First-principles data

With PET-OMAD-S (machine-learned potential), we obtain for Al3Ge (space group Pm-3m) a bulk elastic modulus of 73 GPa.
Calculations on PbCd2Te3 (space group Cc) with PET-OMat-S (machine-learned potential) (remark: doubtful: it relaxed to a cell whose proportions differ from the given one's by over 8%) yield a bulk elastic modulus of 28 GPa.
With SevenNet-0 (machine-learned potential), we obtain for Hf2Ta2C3 (space group I4/mmm) a bulk elastic modulus of 248 GPa.
With PET-OMAD-S (machine-learned potential), we obtain for Ta2TiMoSi4 (space group Pmm2) a bulk elastic modulus of 178 GPa.
With DFT (PBEsol), we obtain for Sc3RuGa2Al3 (space group P-62m) a bulk elastic modulus of 106 GPa.
Calculations on SnGe3RuP4 (space group P1) with DFT (PBEsol) yield a bulk elastic modulus of 106 GPa.
Calculations on TiCuZn (space group P4mm) with DFT (PBEsol) yield a bulk elastic modulus of 128 GPa.
Calculations on HfRu2Ge (space group Fm-3m) with r2SCAN meta-GGA yield a bulk elastic modulus of 236 GPa.
With DFT (PBEsol), we obtain for SrYCd4 (space group I-4m2) a bulk elastic modulus of 48 GPa.
Calculations on Sr5TeS3Se (space group Cm) with DFT (PBEsol) yield a bulk elastic modulus of 46 GPa.
With r2SCAN meta-GGA, we obtain for CsAgLi2Sn2S4 (space group Cm) a bulk elastic modulus of 10 GPa.
With PET-OMat-S (machine-learned potential), we obtain for V4AgAlC2 (space group P-6m2) a bulk elastic modulus of 152 GPa.
Calculations on Mg7In (space group Fm-3m) with r2SCAN meta-GGA yield a bulk elastic modulus of 42 GPa.
With SOGGA, we obtain for MgAg2SnS4 (space group P-42m) a bulk elastic modulus of 63 GPa.
With DFT (PBEsol), we obtain for Rh2CuAl4 (space group P4/mmm) a bulk elastic modulus of 153 GPa.
With HISS, we obtain for La2Al2O2Se3S (space group Pmc2_1) a bulk elastic modulus of 82 GPa.
With DFT (PBEsol), we obtain for MgHg2ZnSeTe3 (space group Cm) a bulk elastic modulus of 43 GPa.
Calculations on OsHBr6 (space group C2/m) with PET-OMat-S+D3(BJ) (machine-learned potential) yield a bulk elastic modulus of 12 GPa.
Calculations on Ti3MoSi2Ge2 (space group Pmm2) with PET-OMAD-S (machine-learned potential) yield a bulk elastic modulus of 143 GPa.
Calculations on Cr7Ge (space group Pm-3) with DFT (PBEsol) yield a bulk elastic modulus of 261 GPa.
Calculations on In2Al4N3As3 (space group P3m1) with HSE06 hybrid DFT yield a bulk elastic modulus of 99 GPa.
With DFT-LDA, we obtain for MgLuNO (space group P4/mmm) a bulk elastic modulus of 181 GPa.
With HSE06 hybrid DFT, we obtain for AuSbAs (space group P3m1) a bulk elastic modulus of 87 GPa.
With DFT (PBEsol), we obtain for Mg2AuGaSe4 (space group I-42m) a bulk elastic modulus of 56 GPa.